DFT results

- Mg2CdSTe2 [C222, No. 21]: HSE06 theoretical direct gap Eg,dir 1.435 eV